Relaxed structures from a DFT study of Sc on Al's site at the threading screw (c-type) dislocation in AlN (P63mc)

They can include metastable forms and reference structures, such as a clean host or a free molecule. Learned potentials proposed many of the starting structures, and made any amorphous part.

The defect in the dipole's cell (Al335N336Sc), relaxed in r2SCAN:
672
Lattice="17.0646 -18.8737 2.4891 20.2065 18.8737 -2.4891 0 0 9.9566" pbc="T T T"
N 26.645 11.689 -1.417
N 17.379 11.67 -1.33
N 15.843 14.325 -1.317
N 20.461 11.692 -1.205
N 23.552 11.699 -1.235
N 18.911 14.404 -1.102
N 22.007 14.406 -1.051
Al 14.231 9.885 -1.023
Al 26.672 9.888 -0.872
Al 15.802 7.22 -0.822
Al 17.354 9.88 -0.765
Al 15.797 12.536 -0.827
N 20.451 17.11 -0.8
Al 25.11 7.203 -0.744
Al 20.454 9.887 -0.652
Al 23.559 9.895 -0.689
Al 25.119 12.583 -0.675
Al 17.347 4.503 -0.552
Al 18.902 7.188 -0.644
Al 22.009 7.19 -0.616
Al 18.9 12.583 -0.624
Al 22.007 12.587 -0.574
Al 20.453 4.496 -0.458
Al 23.568 4.492 -0.507
Al 17.339 15.272 -0.52
Al 20.453 15.279 -0.393
Al 18.897 1.808 -0.224
Al 22.003 1.802 -0.212
N 4.915 4.506 -0.11
N 31.127 1.824 0.031
Al 23.507 -0.896 0.127
Al 1.801 0.887 0.085
Al 4.898 0.885 0.088
Al 35.955 0.885 0.127
N 7.981 4.614 0.096
Al 14.116 -0.919 0.203
Al 7.94 0.929 0.249
N 9.335 2.076 0.174
N 32.835 4.519 0.207
Al 26.542 -0.973 0.291
Al 32.762 0.92 0.252
N 9.6 7.205 0.402
Al 15.768 -3.577 0.498
Al 25.066 -3.614 0.53
Al 6.455 3.596 0.48
N 11.158 9.89 0.544
N 11.067 -4.495 0.602
N 11.16 4.503 0.589
N 29.777 -4.506 0.672
Al 29.644 -1.499 0.663
Al 11.063 1.501 0.674
N 29.718 4.535 0.671
Al 12.666 -3.523 0.827
Al 7.98 6.348 0.808
N 12.711 7.203 0.761
Al 26.598 -6.354 0.895
Al 31.311 3.55 0.893
Al 9.449 3.773 0.883
N 28.189 7.204 0.885
N 14.26 9.898 0.879
Al 28.062 -3.772 0.953
N 12.872 1.962 1.04
N 26.632 9.886 1.027
N 7.978 -4.48 1.056
N 31.473 -1.947 1.087
N 26.584 4.525 1.114
N 14.282 4.553 1.099
N 15.818 7.209 1.079
N 25.071 7.206 1.15
N 17.364 9.896 1.134
N 15.81 12.594 1.068
Al 11.133 -6.278 1.181
N 9.562 -1.732 1.221
Al 11.119 6.303 1.168
N 20.451 9.894 1.249
N 23.537 9.904 1.21
N 25.09 12.601 1.227
Al 9.576 -8.981 1.32
Al 29.738 -6.3 1.269
N 4.902 -4.472 1.345
N 17.346 4.473 1.348
Al 29.797 6.316 1.285
N 18.903 7.181 1.256
N 21.995 7.183 1.286
Al 12.674 8.996 1.318
N 18.907 12.606 1.275
N 21.996 12.606 1.325
N 28.097 1.838 1.396
N 20.442 4.472 1.443
N 23.542 4.472 1.399
N 17.356 15.312 1.373
Al 9.565 -3.612 1.511
N 6.43 -1.771 1.527
Al 28.224 8.996 1.469
Al 14.222 11.687 1.474
N 20.451 15.306 1.506
Al 8.018 -6.294 1.552
Al 31.325 -3.665 1.616
N 34.399 -1.745 1.626
N 15.765 1.749 1.584
N 25.035 1.76 1.588
Al 12.704 3.682 1.56
Al 28.204 3.747 1.59
Al 14.237 6.343 1.577
Al 26.649 6.329 1.645
Al 15.788 9.005 1.622
N 3.35 -1.767 1.666
N 18.872 1.768 1.677
N 21.968 1.767 1.689
Al 25.1 8.998 1.721
Al 17.343 11.684 1.747
Al 26.653 11.66 1.667
Al 15.779 14.374 1.733
Al 17.335 6.296 1.816
Al 18.895 8.986 1.802
Al 22.001 8.99 1.837
Al 23.553 11.69 1.843
Al 6.469 -3.605 1.915
Al 15.772 3.607 1.918
Al 20.446 6.291 1.918
Al 23.555 6.295 1.868
Al 20.448 11.686 1.871
N 17.298 -0.929 1.996
N 20.414 -0.927 1.991
N 23.511 -0.941 2.034
N 1.8 0.927 1.985
N 4.902 0.932 1.993
N 35.956 0.935 2.02
Al 25.111 3.6 1.972
Al 18.888 14.382 1.974
Al 22.001 14.382 2.026
Al 3.358 -3.597 2.074
N 14.092 -0.974 2.123
N 26.537 -1.004 2.142
Al 29.424 0.816 2.106
N 7.947 0.943 2.114
Al 18.882 3.6 2.082
Al 21.992 3.597 2.099
Al 7.884 -0.884 2.222
Al 32.765 -0.939 2.232
Al 10.672 -0.715 2.203
Al 14.133 0.948 2.191
N 32.771 0.986 2.163
N 18.869 -14.375 2.328
N 18.869 -3.613 2.265
N 21.979 -3.622 2.285
Al 4.894 -0.909 2.334
Al 26.444 0.798 2.293
Al 17.31 0.91 2.342
Al 20.444 17.072 2.271
N 15.747 -14.37 2.419
N 20.428 -6.3 2.443
N 15.752 -3.615 2.393
N 25.085 -3.647 2.433
Al 1.799 -0.907 2.372
N 29.496 -0.913 2.354
Al 35.955 -0.905 2.366
Al 20.417 0.906 2.379
Al 23.496 0.899 2.38
N 10.976 1.001 2.436
N 6.474 3.622 2.385
N 17.319 -11.685 2.512
N 20.428 -11.681 2.484
N 18.875 -8.99 2.521
N 17.32 -6.297 2.494
N 23.54 -6.317 2.54
N 23.524 -11.649 2.605
N 15.771 -8.996 2.633
N 21.98 -8.985 2.555
N 14.208 -11.667 2.69
N 25.101 -9 2.737
N 14.212 -6.331 2.693
N 12.638 -3.676 2.732
Al 15.738 -1.766 2.733
Al 18.861 -1.784 2.672
Al 21.961 -1.793 2.694
Al 3.354 1.783 2.672
N 9.554 3.697 2.742
N 8.026 6.325 2.708
N 26.649 -6.328 2.794
N 28.179 -3.677 2.815
Al 25.035 -1.819 2.828
Al 6.436 1.786 2.773
Al 34.411 1.775 2.774
N 31.317 3.72 2.784
Al 17.318 -15.292 2.871
Al 20.422 -15.295 2.853
N 12.65 -8.979 2.886
Al 20.422 -4.484 2.92
Al 14.213 -15.288 3.039
Al 18.878 -12.597 3.031
N 11.088 -11.658 2.991
Al 17.326 -4.478 2.971
Al 23.52 -4.501 3.008
Al 9.492 1.852 3.045
Al 4.909 4.485 2.966
Al 15.778 -12.592 3.132
Al 21.971 -12.588 3.08
Al 17.335 -9.897 3.145
Al 20.426 -9.891 3.109
Al 18.88 -7.186 3.074
Al 21.972 -7.186 3.102
N 11.086 -6.294 3.082
Al 28.132 -1.814 3.098
N 11.161 6.278 3.068
Al 23.514 -9.874 3.225
N 9.537 -8.979 3.218
Al 15.792 -7.2 3.196
N 29.781 -6.275 3.17
Al 14.243 -4.532 3.179
Al 7.978 4.523 3.227
Al 32.914 4.56 3.25
N 29.779 6.373 3.181
N 12.712 8.971 3.219
Al 14.235 -9.882 3.325
Al 25.07 -7.202 3.282
Al 26.602 -4.519 3.292
Al 12.726 -1.953 3.319
Al 12.678 -12.572 3.376
N 9.423 -3.719 3.381
Al 31.452 1.987 3.35
N 28.127 3.988 3.4
N 28.196 9.014 3.368
N 14.267 11.672 3.371
Al 26.635 -9.879 3.476
Al 12.683 -7.19 3.479
N 7.957 -6.323 3.452
N 31.316 -3.524 3.523
N 12.672 3.524 3.458
N 14.252 6.272 3.471
N 26.592 6.396 3.542
Al 9.567 7.192 3.473
N 15.812 8.976 3.52
Al 11.131 -9.878 3.623
Al 28.187 -7.187 3.584
N 25.074 9.019 3.621
Al 11.126 9.886 3.624
N 17.374 11.674 3.643
N 26.635 11.682 3.567
N 15.848 14.367 3.616
Al 11.102 -4.505 3.668
Al 11.075 4.498 3.687
Al 29.811 4.588 3.746
N 17.352 6.268 3.715
N 18.91 8.973 3.701
N 22 8.983 3.739
N 23.546 11.709 3.743
Al 9.569 -7.198 3.838
Al 29.705 -4.487 3.759
N 6.427 -3.572 3.825
N 10.963 -1.37 3.8
N 29.731 1.367 3.761
N 15.789 3.563 3.809
N 20.449 6.271 3.817
N 23.543 6.273 3.771
N 20.459 11.69 3.773
N 25.129 3.555 3.89
Al 12.665 7.19 3.85
Al 28.23 7.226 3.945
N 18.915 14.396 3.876
N 22.01 14.408 3.927
N 3.339 -3.569 3.974
N 18.89 3.573 3.98
N 21.994 3.57 3.999
Al 14.228 9.882 3.959
N 7.903 -0.865 4.069
N 14.124 0.868 4.106
Sc 27.885 2.097 4.129
Al 26.662 9.889 4.11
Al 15.798 12.56 4.132
Al 7.967 -4.588 4.172
Al 9.286 -2.051 4.205
N 4.88 -0.875 4.234
N 32.795 -0.854 4.153
N 26.416 0.708 4.159
N 17.304 0.877 4.234
Al 14.199 4.488 4.153
Al 26.624 4.67 4.245
Al 15.779 7.19 4.156
Al 25.079 7.248 4.242
Al 17.344 9.877 4.21
N 20.471 17.108 4.173
N 1.794 -0.876 4.271
N 35.957 -0.869 4.26
N 20.411 0.877 4.277
N 23.475 0.864 4.28
Al 12.456 1.766 4.262
Al 18.889 7.185 4.332
Al 20.448 9.886 4.326
Al 23.547 9.909 4.292
Al 25.117 12.589 4.304
Al 4.9 -4.498 4.424
Al 31.229 -1.824 4.394
Al 17.317 4.493 4.424
Al 21.998 7.19 4.363
Al 18.9 12.578 4.354
Al 22.004 12.591 4.405
Al 20.44 4.496 4.518
Al 23.562 4.49 4.465
Al 17.351 15.264 4.458
N 15.804 -1.821 4.628
N 18.888 -1.813 4.571
N 21.993 -1.824 4.593
N 3.384 1.811 4.572
Al 15.705 1.804 4.604
Al 20.459 15.278 4.583
N 25.114 -1.865 4.73
Al 6.432 -1.805 4.664
Al 34.372 -1.798 4.651
N 6.52 1.809 4.675
Al 18.854 1.807 4.748
Al 25.031 1.759 4.741
N 34.471 1.835 4.668
N 17.317 -15.258 4.77
N 20.428 -15.261 4.753
N 20.437 -4.505 4.82
Al 3.346 -1.805 4.75
Al 21.956 1.805 4.779
N 14.206 -15.246 4.933
N 18.88 -12.578 4.931
N 17.331 -4.505 4.87
N 23.554 -4.523 4.911
N 9.703 1.855 4.903
N 4.941 4.497 4.869
N 15.769 -12.568 5.032
N 21.988 -12.572 4.98
N 17.332 -9.893 5.044
N 20.436 -9.887 5.01
N 18.884 -7.196 4.974
N 21.992 -7.196 5.003
N 28.332 -1.848 4.978
N 23.544 -9.879 5.124
N 15.791 -7.22 5.094
N 14.269 -4.606 5.074
Al 17.346 -0.881 5.069
Al 20.438 -0.888 5.069
Al 23.545 -0.904 5.113
Al 1.826 0.887 5.064
Al 4.937 0.882 5.077
Al 36.008 0.889 5.099
N 8.06 4.513 5.117
N 32.923 4.638 5.149
Al 17.316 -17.088 5.173
N 14.219 -9.864 5.223
N 25.11 -7.209 5.18
N 26.686 -4.529 5.182
N 12.912 -2.068 5.152
Al 26.712 -0.954 5.233
Al 14.306 -0.922 5.229
Al 8.131 0.923 5.178
N 31.613 2.116 5.18
N 12.67 -12.514 5.266
Al 18.889 -3.58 5.344
Al 32.977 0.949 5.293
Al 18.878 -14.394 5.406
N 26.671 -9.891 5.374
N 12.655 -7.188 5.38
Al 21.989 -3.591 5.363
N 9.613 7.191 5.371
Al 15.781 -14.388 5.499
N 11.106 -9.854 5.522
N 28.239 -7.206 5.483
Al 20.435 -6.282 5.522
Al 15.794 -3.591 5.459
Al 25.09 -3.612 5.529
Al 6.48 3.579 5.474
N 11.159 9.877 5.524
Al 17.339 -11.693 5.591
Al 20.429 -11.69 5.562
Al 18.887 -8.986 5.598
Al 21.977 -8.982 5.636
Al 17.344 -6.283 5.569
Al 23.534 -6.294 5.623
N 11.089 -4.492 5.567
Al 29.891 1.482 5.617
N 11.181 4.499 5.58
Al 23.515 -11.673 5.693
Al 15.804 -8.994 5.713
N 9.541 -7.185 5.738
N 29.819 -4.51 5.652
Al 11.182 -1.495 5.652
N 29.758 4.514 5.66
N 12.708 7.187 5.747
Al 14.251 -11.66 5.764
Al 25.082 -8.993 5.816
Al 14.274 -6.338 5.787
Al 9.582 3.527 5.804
Al 8.02 6.291 5.779
N 28.195 7.216 5.849
Al 26.641 -6.302 5.865
Al 12.801 -3.764 5.861
Al 28.208 -3.542 5.862
Al 31.464 3.774 5.945
N 14.263 9.877 5.857
Al 12.692 -8.974 5.965
N 9.373 -1.954 6.018
N 14.27 4.484 6.035
N 26.646 9.907 6.01
N 15.849 12.535 6.032
Al 11.157 -11.638 6.085
Al 11.133 -6.29 6.146
N 7.966 -4.543 6.076
N 28.02 1.93 6.098
N 15.813 7.185 6.051
N 25.08 7.218 6.141
N 17.372 9.87 6.109
N 12.684 1.737 6.202
N 26.625 4.559 6.153
Al 11.117 6.282 6.158
Al 29.789 6.314 6.249
N 18.907 7.174 6.233
N 20.457 9.89 6.227
N 23.543 9.91 6.192
N 25.104 12.612 6.203
Al 9.581 -8.976 6.295
Al 29.738 -6.289 6.258
N 4.901 -4.463 6.324
N 31.384 -1.798 6.278
N 17.348 4.475 6.326
N 22 7.182 6.264
Al 12.676 8.983 6.297
N 18.918 12.594 6.256
N 22.006 12.607 6.305
N 20.452 4.47 6.42
N 23.553 4.468 6.365
Al 28.233 9.005 6.445
Al 14.238 11.666 6.44
N 17.38 15.296 6.367
Al 9.544 -3.673 6.538
N 15.815 1.776 6.508
Al 12.683 3.617 6.49
Al 14.232 6.298 6.531
N 20.469 15.305 6.482
Al 8.012 -6.332 6.554
Al 31.325 -3.664 6.578
N 34.462 -1.774 6.554
N 6.479 -1.742 6.56
N 25.11 1.738 6.631
N 18.893 1.771 6.649
Al 28.199 3.662 6.611
Al 26.665 6.354 6.643
Al 15.789 8.985 6.595
Al 26.678 11.693 6.644
N 3.368 -1.763 6.651
N 21.995 1.767 6.679
Al 25.11 9.013 6.704
Al 17.364 11.65 6.726
Al 15.846 14.277 6.736
Al 17.339 6.293 6.794
Al 23.561 6.293 6.844
Al 18.904 8.976 6.78
Al 22.008 8.989 6.816
Al 23.566 11.697 6.821
Al 6.475 -3.599 6.895
Al 15.779 3.61 6.896
Al 25.121 3.597 6.949
Al 20.452 6.288 6.896
Al 20.46 11.682 6.85
N 17.344 -0.928 6.975
N 20.445 -0.926 6.969
N 23.559 -0.94 7.007
N 1.827 0.928 6.964
N 4.946 0.934 6.972
N 36 0.935 7.003
Al 18.914 14.372 6.954
Al 22.018 14.383 7.005
N 17.34 -17.057 7.072
Al 3.363 -3.594 7.056
N 14.3 -0.938 7.094
Al 30.167 -0.794 7.142
N 32.967 0.942 7.15
N 8.154 0.98 7.099
Al 18.891 3.601 7.056
Al 22.006 3.597 7.081
N 18.886 -3.612 7.245
N 26.756 -0.992 7.16
Al 8.111 -0.941 7.168
Al 11.574 0.719 7.183
Al 14.362 0.889 7.203
Al 26.76 0.924 7.227
N 18.887 -14.374 7.307
N 21.996 -3.621 7.263
Al 4.932 -0.905 7.317
Al 33.001 -0.885 7.256
Al 35.996 -0.906 7.344
Al 17.35 0.912 7.316
N 30.006 0.923 7.318
Al 20.474 17.07 7.256
N 15.778 -14.357 7.398
N 20.437 -6.302 7.422
N 15.776 -3.617 7.365
N 25.112 -3.639 7.422
N 11.271 -0.998 7.416
Al 1.819 -0.905 7.351
Al 20.441 0.907 7.358
Al 23.552 0.898 7.356
N 6.495 3.618 7.37
N 17.332 -11.679 7.491
N 20.44 -11.685 7.463
N 18.884 -8.991 7.499
N 21.991 -8.993 7.535
N 17.331 -6.299 7.47
N 23.549 -6.314 7.522
N 23.549 -11.681 7.589
N 15.782 -8.983 7.613
Al 3.38 1.784 7.647
N 14.235 -11.63 7.665
N 25.105 -9.011 7.712
N 14.229 -6.317 7.687
N 12.697 -3.691 7.721
Al 18.891 -1.783 7.654
Al 21.992 -1.791 7.668
Al 6.507 1.769 7.709
N 9.611 3.68 7.709
N 8.039 6.335 7.67
Al 20.44 -15.295 7.831
N 26.659 -6.352 7.755
N 28.227 -3.708 7.759
Al 15.811 -1.782 7.754
Al 25.11 -1.789 7.752
Al 34.466 1.792 7.795
N 31.339 3.669 7.813
Al 17.338 -15.29 7.85
N 12.655 -8.968 7.866
Al 17.341 -4.483 7.946
Al 20.435 -4.484 7.898
Al 4.92 4.478 7.948
Al 14.242 -15.268 7.998
Al 18.887 -12.596 8.01
N 11.104 -11.644 7.989
N 11.092 -6.268 8.047
Al 23.534 -4.493 7.989
Al 12.755 -1.847 8.025
Al 15.79 -12.58 8.108
Al 21.984 -12.598 8.061
Al 17.342 -9.892 8.125
Al 20.433 -9.893 8.088
Al 18.887 -7.187 8.052
Al 21.98 -7.189 8.081
Al 31.36 1.809 8.086
N 11.164 6.298 8.059
N 29.742 6.288 8.149
Al 23.526 -9.894 8.201
N 9.544 -8.958 8.197
Al 15.804 -7.193 8.184
N 29.783 -6.309 8.16
Al 26.624 -4.55 8.224
Al 14.273 -4.516 8.207
Al 8.005 4.536 8.156
N 12.714 8.982 8.196
Al 14.247 -9.86 8.307
Al 25.075 -7.213 8.253
Al 28.126 -1.977 8.321
Al 9.521 1.959 8.297
Al 32.919 4.516 8.276
N 28.198 8.988 8.346
N 14.268 11.671 8.342
Al 12.721 -12.513 8.368
N 7.998 -6.264 8.449
N 31.447 -3.744 8.442
N 9.577 -3.517 8.436
N 12.825 3.724 8.36
N 14.293 6.328 8.432
Al 26.636 -9.894 8.452
Al 12.687 -7.179 8.453
N 28.198 3.537 8.525
N 26.645 6.295 8.535
Al 9.568 7.195 8.457
N 15.823 8.993 8.496
Al 11.133 -9.864 8.607
Al 28.187 -7.203 8.568
Al 11.147 4.511 8.646
N 25.094 8.992 8.6
Al 11.123 9.881 8.602
Al 11.174 -4.489 8.665
Al 29.762 -4.517 8.728
Al 29.817 4.502 8.742
N 17.365 6.278 8.697
N 23.55 6.269 8.744
N 18.917 8.973 8.681
N 22.005 8.981 8.716
Al 9.587 -7.178 8.829
N 6.46 -3.557 8.786
N 29.895 -1.396 8.775
N 11.284 1.374 8.78
N 15.82 3.577 8.805
N 25.095 3.559 8.844
N 20.458 6.271 8.796
Al 12.681 7.204 8.817
Al 28.235 7.198 8.944
N 3.36 -3.568 8.954
N 18.909 3.573 8.956
N 22.004 3.571 8.98
Al 8.049 -4.48 9.13
N 8.12 -0.861 9.083
N 32.968 -0.869 9.104
N 14.343 0.869 9.05
Al 31.575 -2.05 9.227
Al 9.789 -1.759 9.238
N 1.819 -0.877 9.25
N 4.937 -0.873 9.21
N 35.997 -0.874 9.244
N 17.364 0.878 9.215
N 23.551 0.864 9.248
N 26.721 0.85 9.164
Al 12.96 2.056 9.185
Al 26.66 4.517 9.198
Al 14.281 4.594 9.152
N 20.447 0.877 9.255
Al 4.932 -4.486 9.4
Al 28.239 1.864 9.447
N 3.352 1.812 9.546
Al 6.538 -1.798 9.58
N 18.86 -1.811 9.553
N 21.966 -1.821 9.567
N 25.038 -1.846 9.643
N 6.441 1.826 9.604
Al 15.813 1.81 9.645
Al 25.133 1.793 9.639
N 20.441 -15.261 9.73
Al 3.383 -1.802 9.721
N 15.726 -1.806 9.655
Al 34.447 -1.807 9.685
N 34.364 1.817 9.696
N 17.328 -15.257 9.75
N 17.305 -4.498 9.849
N 20.422 -4.503 9.798
N 14.218 -15.246 9.903
N 18.88 -12.575 9.91
N 23.53 -4.522 9.887
N 12.545 -1.851 9.883
N 15.768 -12.565 10.009
N 21.991 -12.578 9.961
N 17.323 -9.885 10.024
N 20.431 -9.887 9.988
N 18.872 -7.192 9.953
N 21.981 -7.198 9.979
Al 20.418 -0.888 10.047
N 23.536 -9.887 10.098
N 15.764 -7.194 10.08
N 26.601 -4.629 10.122
N 14.188 -4.51 10.097
N 27.932 -2.108 10.136
Al 17.308 -0.879 10.058
Al 17.341 -17.087 10.156
N 14.209 -9.868 10.206
N 25.083 -7.239 10.152
N 12.666 -12.548 10.267
Al 18.871 -3.579 10.322
Al 21.972 -3.588 10.341
Al 18.885 -14.392 10.385
N 26.666 -9.892 10.353
N 12.637 -7.188 10.351
Al 15.785 -14.383 10.473
Al 20.43 -11.691 10.54
N 11.094 -9.876 10.504
N 28.222 -7.213 10.47
Al 20.425 -6.281 10.5
Al 17.336 -11.688 10.569
Al 18.881 -8.984 10.577
Al 21.973 -8.984 10.612
Al 17.33 -6.277 10.552
Al 23.522 -6.297 10.596
Al 23.518 -11.678 10.663
Al 15.789 -8.982 10.693
N 9.542 -7.185 10.726
Al 14.244 -11.668 10.752
Al 25.07 -9.008 10.793
Al 14.23 -6.288 10.759
Al 12.681 -8.977 10.944
Al 11.131 -11.674 11.052
N 17.302 -17.06 12.056
